{"compound": "CdCN₂", "space_group": "R3̄m", "system": "(0001)-plane biaxial strain: -1.6%", "method": "vdW-DF3-opt1", "remark": "doubtful", "harmonic mean of the directional hole effective masses [mₑ]": 0.791}
{"compound": "Cs2Ag2HfS4", "space_group": "C222", "method": "DFT (r2SCAN)", "harmonic mean of the directional hole effective masses [mₑ]": 0.908}
{"compound": "HfLi₂K₂S₄", "space_group": "C2/m", "method": "HISS", "remark": "doubtful", "harmonic mean of the directional hole effective masses [mₑ]": 0.733}
{"compound": "CsTlSe", "space_group": "P4/nmm", "method": "hybrid DFT (HSE06)", "remark": "doubtful", "harmonic mean of the directional hole effective masses [mₑ]": 1.416}
{"compound": "Cs2CaCd2S4", "space_group": "C2/m", "method": "DFT (PBEsol)", "harmonic mean of the directional hole effective masses [mₑ]": 0.766, "arithmetic mean of the Voigt and Reuss shear moduli [GPa]": 16.48, "Young's modulus (Voigt–Reuss–Hill average) [GPa]": 41.67, "Poisson's ratio νH in the Hill approximation": 0.264, "polycrystalline P-wave velocity [km s⁻¹]": 3.441}
{"compound": "Zn₅Hg₂Te₇", "space_group": "I4̄m2", "method": "DFT (r2SCAN)", "harmonic mean of the directional hole effective masses [mₑ]": 0.196, "arithmetic mean of the Voigt and Reuss shear moduli [GPa]": 20.84, "Young's modulus (Voigt–Reuss–Hill average) [GPa]": 54.43, "single-crystal elastic constant C11 [GPa]": 79.65, "single-crystal elastic constant C12 [GPa]": 22.23}
{"compound": "Cs₃SO₄Br", "space_group": "P4̄3m", "method": "r2SCAN+rVV10", "remark": "doubtful", "harmonic mean of the directional hole effective masses [mₑ]": 6.750}
{"compound": "SnHf₂GeO₈", "space_group": "I4̄m2", "system": "[110], [001] shear strain component = +2.25%", "method": "GLLB-SC", "remark": "doubtful", "harmonic mean of the directional hole effective masses [mₑ]": 1.814}
{"compound": "NO₂", "space_group": "P2₁/c", "method": "rMGGAC", "remark": "doubtful", "harmonic mean of the directional hole effective masses [mₑ]": 1.364}
{"compound": "PbZrSn₂O₆", "space_group": "P4mm", "system": "external pressure of 5 GPa", "method": "SCAN", "harmonic mean of the directional hole effective masses [mₑ]": 0.730}
{"compound": "Sr₂Cs₂STe₂", "space_group": "C2/m", "method": "DFT (PBEsol)", "remark": "doubtful", "harmonic mean of the directional hole effective masses [mₑ]": 2.144}
{"compound": "B₄NPAs₂", "space_group": "P4̄m2", "method": "AM05", "remark": "doubtful: the gap is so narrow that the bands may be inverted", "harmonic mean of the directional hole effective masses [mₑ]": 0.273}
{"compound": "Y₂S₂Te", "space_group": "I4/mmm", "method": "r2SCAN+SOC", "harmonic mean of the directional hole effective masses [mₑ]": 0.384}
{"compound": "HgZn₅Se₃Te₃", "space_group": "P3m1", "method": "DFT (PBEsol)", "remark": "doubtful: the gap is so narrow that the bands may be inverted", "harmonic mean of the directional hole effective masses [mₑ]": 0.124}
{"compound": "RuO₄", "space_group": "C2/c", "system": "(100)-plane biaxial strain: -3%", "method": "vdW-DF", "remark": "doubtful", "harmonic mean of the directional hole effective masses [mₑ]": 2.279}
{"compound": "CdMnS₂", "space_group": "P4̄m2", "method": "r2SCAN+rVV10", "remark": "not the ground state; doubtful", "harmonic mean of the directional hole effective masses [mₑ]": 0.828}
{"compound": "CdS", "space_group": "R3m", "method": "r2SCAN+SOC", "harmonic mean of the directional hole effective masses [mₑ]": 0.407, "measured": "CdS (wurtzite, zincblende): hole mass 0.8 m_e (300 K)"}
{"compound": "pyrochlore Sn₂La₂O₇", "system": "-3% uniaxial deformation along [001]", "method": "revTPSS", "harmonic mean of the directional hole effective masses [mₑ]": 0.964, "elastic strain energy [meV per atom]": 8.025, "uniaxial stress σ (positive in tension) [GPa]": -5.795}
{"compound": "beta-cristobalite SiO2", "space_group": "I-42d", "system": "+2.25% shear strain between [100] and [001]", "method": "DFT (PBEsol)", "remark": "doubtful", "harmonic mean of the directional hole effective masses [mₑ]": 3.304}
{"compound": "Ca2BiTaO6", "space_group": "Fm-3m", "method": "MGGAC", "harmonic mean of the directional hole effective masses [mₑ]": 0.352}
{"compound": "Na2InGaSe4", "space_group": "Amm2", "method": "LAK", "remark": "doubtful", "harmonic mean of the directional hole effective masses [mₑ]": 1.461}
{"compound": "LiLuNiGe", "space_group": "F-43m", "system": "on the lattice of LiLuNiSi", "method": "EV93", "harmonic mean of the directional hole effective masses [mₑ]": 0.296, "highest spin magnetic moment among all atomic sites [Bohr magnetons]": 0.000}
{"compound": "GaAlCu₂SSe₃", "space_group": "P1", "method": "AM05", "harmonic mean of the directional hole effective masses [mₑ]": 0.355}
{"compound": "C₆H₃Cl₂NO₂", "space_group": "P2₁/m", "system": "external pressure of 2 GPa", "method": "AM05", "harmonic mean of the directional hole effective masses [mₑ]": 3.634}